Q: What does r2SCAN give for a Zn atom (with a share of the trapped electrons; neighbours O at 2.00, 2.00 and 2.40 Å; nearest metal In at 2.61 Å; 3.88 Å from the defect) at interstitial H (charge -1; as a hydroxyl; nearest metals Zn at 2.3 Å, Ga at 2.3 Å, In at 2.6 Å, In at 2.8 Å and In at 2.8 Å) in low-density a-InGaZnO4 (ρ = 4.75 g/cm³) (remark: such values missed their lab check; a learned potential made the glass; it may ionize in a larger cell; metals trap two of the electrons, and in HSE06 such forms are almost never as stable as charge +1; includes a lasting rearrangement of the glass)?
A: The ⁶⁷Zn NQCC (C_Q) is 29.2 MHz and the asymmetry ηQ of the quadrupole coupling tensor is 0.46.